When Cd<sub>2</sub>Zn<sub>3</sub>S<sub>3</sub>Se<sub>2</sub> (space group R3m, no. 160) is calculated with DFT-PBEsol, the reciprocal of the direction-averaged inverse hole effective mass is 0.332 m_0, the Hill-averaged shear modulus G<sub>H</sub> is 23.47 GPa, the Young's modulus (Voigt–Reuss–Hill average) is 62.74 GPa, the elastic stiffness c11 is 94.02 GPa and the elastic stiffness c12 is 48.66 GPa.
We ran PET-MAD-S 1.6 (machine-learned potential) on Ca<sub>2</sub>Ga<sub>4</sub>Se<sub>5</sub>S<sub>3</sub> (space group P1, no. 1) and found that its ΔE<sub>f</sub> is -1.2 eV per atom.
We ran r2SCAN+SOC on Sr<sub>2</sub>IrZnC (space group P4/mmm, no. 123) and found that its V/N is 23 Å^3/atom.
We ran DFT-HSE06 on GePb<sub>2</sub>Si<sub>2</sub>C<sub>4</sub>Sn (space group P1, no. 1) (uniaxial strain ε = +0.5% along [001]) and found that its a is 5.087 angstrom, its cell length b is 6.028 angstrom, its c-axis length is 6.216 angstrom, its calculated density is 7.357 g cm⁻³, its mean nearest-neighbor separation is 2.051 angstrom and its shortest Sn–X distance (X in the first shell) is 2.192 angstrom.
We ran PET-OMat-S (machine-learned potential) on HfV<sub>2</sub>C<sub>2</sub>N (space group P3m1, no. 156) and found that its lowest optical phonon frequency at Γ (imaginary shown as negative) is 114.8 cm-1.
We ran MACE-MPA-0 (machine-learned potential) on TiWN (space group P31m, no. 157) and found that its Hill-averaged shear modulus G<sub>H</sub> is 87.59 GPa, its Young's modulus (Voigt–Reuss–Hill average) is 231.9 GPa, its elastic stiffness c11 is 342.3 GPa, its elastic stiffness c12 is 173.7 GPa, its elastic stiffness c13 is 147.4 GPa and its elastic stiffness c33 is 352.8 GPa.
We ran r2SCAN+rVV10 on SnCdTe<sub>2</sub> (space group P3m1, no. 156) and found that its calculated E<sub>g</sub> (direct) is 0.277 eV.
When MnWO4 (space group P-1) is calculated with MACE-MPA-0 (machine-learned potential) (remark: not the ground state; without LO-TO splitting), the highest Γ-point phonon frequency is 819 cm-1. Experiment gives MnWO4 (P2/c) a highest zone-centre phonon of 885 cm⁻¹ (Raman and IR spectroscopy).
We ran DFT-PBEsol on BaPdTe (space group P-6m2, no. 187) and found that its ΔE<sub>f</sub> is -1.2 eV per atom.
We ran DFT-r2SCAN on MgPd<sub>5</sub> (space group P-62m, no. 189) and found that its lowest optical phonon frequency at Γ (imaginary shown as negative) is 96.31 cm-1.
We ran PET-OMat-S (machine-learned potential) on ZrNbZn<sub>6</sub> (space group P4/mmm, no. 123) and found that its B<sub>0</sub> is 101 GPa.
We ran DFT-HSE06 on Ir<sub>3</sub>Pd (space group R-3m, no. 166) (remark: doubtful: it includes the strain energy of another functional's geometry) and found that its ΔE<sub>f</sub> is 0.1 eV per atom.